First-principles data

| formula | space group | system | theory | remark | result |
|---|---|---|---|---|---|
| hexagonal Mn3Pb | P63/mmc, hexagonal | - | PBEsol | doubtful | density of states within about 0.2 eV of the Fermi energy 1.390 states/eV per atom; spin polarization around the Fermi energy 41.23 % |
| cubic SrPd7 | Fm-3m, cubic | fixed CaPd7 cell | PBEsol | - | density of states within about 0.2 eV of the Fermi energy 1.338 states/eV per atom |
| Co3NCl2I | Pm | - | r²SCAN | - | density of states within about 0.2 eV of the Fermi energy 0.183 states/eV per atom; spin polarization around the Fermi energy 66.01 %; maximum local spin moment 1.670 μ_B |
| hexagonal SrAg5 | P6/mmm, hexagonal | (11-20) in-plane biaxial strain of +3% | SCAN+rVV10 | - | density of states within about 0.2 eV of the Fermi energy 0.366 states/eV per atom; half-trace of the in-plane stress tensor (compression negative) 3.353 GPa |
| Ta2Mo | P4/mmm | - | HSE06 | - | density of states within about 0.2 eV of the Fermi energy 0.808 states/eV per atom |
| tetragonal MgCd3O4 | I4/mmm, tetragonal | - | rev-vdW-DF2 | - | density of states within about 0.2 eV of the Fermi energy 0.084 states/eV per atom |
| orthorhombic MnPtNi4 | Cmmm, orthorhombic | under uniaxial strain of -0.75% in the [100] direction | r²SCAN | - | density of states within about 0.2 eV of the Fermi energy 0.716 states/eV per atom; spin polarization around the Fermi energy -49.73 %; maximum local spin moment 3.789 μ_B; total energy per atom referenced to zero strain 0.345 meV/atom; uniaxial stress (tension positive) -1.216 GPa |
| rhombohedral InGa3Sb2As2 | R3m, rhombohedral | - | r²SCAN | - | density of states within about 0.2 eV of the Fermi energy 0.024 states/eV per atom |
| hexagonal AgNi2In | P63/mmc, hexagonal | - | PBEsol | doubtful: the average over energy may be far from the value at the Fermi level itself, and can even change the other way | density of states within about 0.2 eV of the Fermi energy 0.654 states/eV per atom |
| LuAuGe | P63mc | -2% uniaxial strain along [1-100] | optB88-vdW | - | density of states within about 0.2 eV of the Fermi energy 0.181 states/eV per atom |
| La2NCl | R-3m | - | LDA (VWN) | - | density of states within about 0.2 eV of the Fermi energy 0.322 states/eV per atom; average Fermi velocity 3.703 10⁵ m/s |
| tetragonal Ir4NiAu | P4/mmm, tetragonal | - | HISS | - | density of states within about 0.2 eV of the Fermi energy 0.544 states/eV per atom |
| rhombohedral Au2InSnSb2 | R3m, rhombohedral | - | LDA | - | density of states within about 0.2 eV of the Fermi energy 0.447 states/eV per atom |
| TiV2Cr | P4/mmm | - | N12-SX | - | density of states within about 0.2 eV of the Fermi energy 0.924 states/eV per atom; average Fermi velocity 4.585 10⁵ m/s |
| LaMg2Si2 | I4/mmm | - | SCAN+rVV10 | - | density of states within about 0.2 eV of the Fermi energy 0.426 states/eV per atom |
| rhombohedral Ti5Si | R32, rhombohedral | - | HSE06 | - | density of states within about 0.2 eV of the Fermi energy 0.465 states/eV per atom |
| ε-Fe | - | +1.5% [0001]/[1-100] shear strain | PBEsol | - | density of states within about 0.2 eV of the Fermi energy 1.181 states/eV per atom; average Fermi velocity 3.768 10⁵ m/s; total energy per atom referenced to zero strain 1.298 meV/atom; shear stress component 2.828 GPa |
| Ta3Cu2 | I4/mmm | at 4 GPa | r²SCAN | - | density of states within about 0.2 eV of the Fermi energy 0.523 states/eV per atom |
| cubic RuCuP | F-43m, cubic | fixed RuPdP cell | MS0 | - | density of states within about 0.2 eV of the Fermi energy 0.515 states/eV per atom; average Fermi velocity 6.018 10⁵ m/s |
| orthorhombic VSi | Pnma, orthorhombic | - | LDA | - | density of states within about 0.2 eV of the Fermi energy 0.882 states/eV per atom |
| cubic Rh2GaGe | Fm-3m, cubic | - | r²SCAN | - | density of states within about 0.2 eV of the Fermi energy 0.885 states/eV per atom; average Fermi velocity 2.782 10⁵ m/s |
| orthorhombic La2LuNi2 | Cmmm, orthorhombic | - | BEEF-vdW | - | density of states within about 0.2 eV of the Fermi energy 0.844 states/eV per atom; direction-averaged ωp 2.917 eV; orientationally averaged ρλ figure of merit 19.82 10⁻¹⁶ Ω m² |
| CaZn2In | Fm-3m | - | rSCAN | - | density of states within about 0.2 eV of the Fermi energy 0.306 states/eV per atom |
| TiMo3N4 | P-3m1 | - | r²SCAN | doubtful: the average over energy may be far from the value at the Fermi level itself, and can even change the other way | density of states within about 0.2 eV of the Fermi energy 0.413 states/eV per atom |